Calculated properties

[GGA-PBEsol] In2Au3As5 (R3m): density = 7.831 g/cm³, mean distance to the nearest neighbour = 2.518 Å, lattice constant a = 4.174 Å, lattice constant c = 50.40 Å, mean distance from the As site to its 4 nearest neighbours = 2.548 Å